ZrCl3 (zirconium trichloride) in C2/m, No. 12 was studied in r2SCAN+rVV10, where its area-normalized exfoliation energy equals 12.1 meV Å⁻², its energy per atom required to isolate a layer from the bulk equals 50 meV per atom, its monolayer E_vac − E_VBM equals 4.98 eV and its monolayer electron affinity χ equals 4.33 eV.